Nd<sub>2</sub>Ta<sub>2</sub>O<sub>7</sub>Cl<sub>2</sub> (No. 12) | HSE06 | volume: 14.7 A^3/atom
KMg<sub>2</sub>N<sub>2</sub> (No. 12) | r2SCAN | ρ: 2.50 g cm⁻³ | formation energy with respect to competing phases: 331 meV per atom | cohesion energy: 3.09 eV/atom | density of states at the Fermi level: 0.08 per eV per atom
HfSnSeS<sub>2</sub> (No. 62) | HSE06 | computed VBM–CBM gap: 1.38 eV
TlScSe<sub>2</sub> (No. 194) | HSE06 | computed VBM–CBM gap: 1.11 eV
CaAs<sub>2</sub>O<sub>6</sub> (No. 162) | r2SCAN+rVV10 | shear modulus G: 75 GPa | modulus of elasticity: 190 GPa
Na2MgSe2 (Pbcn) | r2SCAN+rVV10 | computed minimum vertical gap between the valence and conduction bands: 2.89 eV
iron orthosilicate spinel | r2SCAN+U | bulk elastic modulus: 200 GPa [experiment: bulk modulus 207 GPa (ringwoodite (spinel), anhydrous, from compression, K' fixed at 4.8)]
Cr<sub>4</sub>NiSb<sub>5</sub> (No. 5) | r2SCAN | formation energy from the elements: -0.09 eV/atom